Compound; Symmetry; System; Method; Remark; Result
2H-AlN; -; Ir-for-Al substitution (IrAl), charge +1, spin 1/2, about C1 symmetry, nucleus: Al with 4 N at 1.88 to 1.89 Å, 3.23 Å from the atom with the most spin; r2SCAN on HSE06 geometries; -; "e²qQ/h of ²⁷Al 2.66 MHz; atomic spin population (Voronoi partitioning) 0.013 electrons"
α-Al2O3; No. 167; Ir interstitial (Ir_{i}), charge 0, spin 1/2, about C1 symmetry, nucleus: Al with 5 O at 1.80 to 2.02 Å, 2.4 Å from the atom with the most spin; PBEsol on HSE06 geometries; "this charge is never the stable one; the sign means little, as η is near 1"; e²qQ/h of ²⁷Al 6.92 MHz